{"compound": "gaseous [PbF2]2", "method": "PBE0-D3(BJ)", "shortest Pb-F distance (centre to ligand) [Å]": 2.043, "longest Pb-F distance (centre to ligand) [Å]": 2.234, "intrinsic atomic orbital charge on the central Pb [e]": 1.22, "Bader charge on the central Pb [e]": 1.49, "distance between the two central atoms [Å]": 3.572}